crystal & system & theory & remark & result \\
\hline
diamond (carbon) & point defect Sc$_{\mathrm{C}}$, net spin 0 μB at charge +1 and 1 μB at charge 0 & DD-r²SCAN & the spin is unsure; may be a broken-symmetry spin state; such barriers missed their lab check, and real ones can be far lower & Marcus activation energy for hole capture by the defect in charge state 0 1.40 eV \\
N vacancy plus H close to the interface between Al$_{2}$O$_{3}$ and the (0001) face of Al$_{0.25}$Ga$_{0.75}$N & 1.5 Å into the Al0.25Ga0.75N from interface 1, the Ga face, (0001), of Al0.25Ga0.75N against Al2O3 & HISS & one site in one model; includes a wider rearrangement of the stack; its depth differs with its charge; the same calculation in HSE06 missed its lab check & 0/-2 CTL relative to the Al$_{0.25}$Ga$_{0.75}$N VBM 4.33 eV \\
beta-trisilicon tetranitride & (P$_{\mathrm{Si}}$–P$_{\mathrm{Si}}$) defect complex, net spin 0 μB at charge 0 and 1 μB at charge -1 & hybrid DFT (HSE06) & it has rearranged away from the named sites; one charge is never the lowest (negative U); such values missed their lab check & reorganization energy in charge state 0, from the optimized geometry of charge state -1 2.11 eV; Huang–Rhys factor in charge state 0, starting from the geometry of charge state -1 29; ħΩ (charge 0, 0/-1 configuration coordinate) 69 meV; ħΩ (charge -1, 0/-1 configuration coordinate) 37 meV; emission FWHM at 0 K for hole capture in charge state -1 0.66 eV \\
CH$_{3}$C(CH$_{2}$)NC(CH$_{2}$)NCH(CH$_{2}$)CH$_{2}$* on NiSi(010) (Ni/Si termination, cell with b < a < c) & - & rev-vdW-DF2 & - & net atoms-in-molecules (AIM) charge of the adsorbate -2.37 e; Δφ on adsorption at 1.73 nm² per adsorbate -0.92 eV; maximum harmonic vibrational wavenumber of the adsorbate 3161 cm^-1 \\